According to PBEsol ΔSCF on r2SCAN+rVV10 geometries, a surface Mo atom (bonded to 10 Mo, and to N of the adsorbate; 0.2 Å above the adsorbate-free surface's top heavy atom; one of 3 alike) beside intact adsorbed Zr(NEtMe)4 on pristine molybdenum (110) substrate (surface concentration Γ = 0.65 nm⁻²) (remark: its lab check passed, but had no case like this) has a BE(Mo 3d5/2) relative to the Fermi edge with single-line experimental calibration of 227.77 eV and a Mo 3d5/2 binding energy shift relative to the substrate peak of -0.12 eV.